Rh4TiAl5 (P4/mmm) was studied in revTPSS, where its electronic density of states near the Fermi level (within about 0.2 eV) equals 0.342 states/eV per atom. Within rVV10, PtTe (R-3m) is found to have an electronic density of states near the Fermi level (within about 0.2 eV) of 0.514 states/eV per atom and a mean Fermi velocity ⟨vF⟩ of 7.334 10⁵ m/s. TaW4 (R-3m) ((11-20) in-plane biaxial strain of -1%) was studied in DFT-LDA, where its electronic density of states near the Fermi level (within about 0.2 eV) equals 0.397 states/eV per atom. Ti4AlN2S (P-6m2) was studied in HSE12s, where its electronic density of states near the Fermi level (within about 0.2 eV) equals 0.399 states/eV per atom, its Hill-averaged shear modulus GH equals 128.4 GPa, its aggregate Young's modulus Y (VRH) equals 313.6 GPa, its C11 equals 330.3 GPa, its C12 equals 105.4 GPa and its C13 equals 113.2 GPa. famatinite Cu3SbS4 (I-42m) ((100) in-plane biaxial strain of +2.4%) was studied in r2SCAN+SOC, where its electronic density of states near the Fermi level (within about 0.2 eV) equals 0.167 states/eV per atom, its energy difference ΔE with respect to the unstrained lattice equals 5.572 meV/atom and its avg. in-plane stress (+ = tension) equals 1.938 GPa. Within optPBE-vdW, CSi3 (P-6m2) is found to have an electronic density of states near the Fermi level (within about 0.2 eV) of 0.133 states/eV per atom. Within r2SCAN meta-GGA, Ag2CdVTe4 (I-42m) (-1.5% uniaxial strain along [001], other dimensions held) is found to have an electronic density of states near the Fermi level (within about 0.2 eV) of 0.395 states/eV per atom, a near-EF spin polarization of 82.61 %, a max. atomic spin moment ms of 1.598 μ_B, an energy difference ΔE with respect to the unstrained lattice of 1.111 meV/atom and an axial stress under uniaxial loading (tensile positive) of -0.752 GPa. AuAl (P-6m2) was studied in r2SCAN meta-GGA, where its electronic density of states near the Fermi level (within about 0.2 eV) equals 0.280 states/eV per atom and its mean Fermi velocity ⟨vF⟩ equals 11.73 10⁵ m/s.